Calculated properties

When an O atom (bonded to 2 In and 1 Ga; 3.81 Å from the defect) at interstitial H (charge -1; as H on metal; nearest metals In at 1.8 Å, In at 2.1 Å, In at 3.1 Å, Ga at 3.3 Å and Ga at 3.3 Å) in a-InGaO (In:Ga = 1:1) is calculated with HSE06 on r2SCAN geometries (remark: such values missed their lab check; a learned potential made the glass; usually not the lowest form at this charge; includes a lasting rearrangement of the glass), the quadrupole coupling C_Q of ¹⁷O is 5.68 MHz.

We ran GGA-PBEsol on the solute element Sn at the (111)-oriented free surface of Rh (metallic rhodium) [Fm-3m] (Sn adsorbed at a terrace fcc site, one atom every 8.0 Å along the step direction, unreconstructed stepped (332) surface with 12.3 Å wide terraces separated by close-packed, {111}-microfaceted B steps) (remark: not checked against measurements; on a coarse k-mesh) and found that its energy above its best site as an adatom on the terrace is 0.03 eV.